Computed values

[transition-state theory on r2SCAN+rVV10] α-cristobalite SiO2(101) with 4.9 single silanols per nm², reaction In-O-H* + TiCl4 → In-O-TiCl3* + HCl (next cycle's ligand exchange; following O-H* + InMe3 → O-InMe2* + CH4 and then O-InMe2* + H2O → O-InMe(OH)* + CH4 and then O-InMe(OH)* + H2O → O-In(OH)2* + CH4; the grafted In is bonded to one O and one OH of the surface), 1.63 nm² cell (remark: this method missed its lab check on barriers; a lower path may exist; other bonds change too; the starting surface has a lower form): log10 of the rate constant of crossing the barrier in s⁻¹ (from the adsorbed state, 100 °C) = 0.3, log10 of the rate constant of crossing the barrier in s⁻¹ (from the adsorbed state, 200 °C) = 3.0, log10 of the rate constant of crossing the barrier in s⁻¹ (from the adsorbed state, 300 °C) = 4.8, log10 of the rate constant of crossing the barrier in s⁻¹ (from the adsorbed state, 400 °C) = 6.0